At the DFT (r2SCAN) level, an isolated In solute atom in Cu3Ti-type SnCu<sub>3</sub> (remark: it replaces Sn) shows a solution energy at the solubility limit of -0.05 eV and a volume change of -0.9 Å³ per solute atom.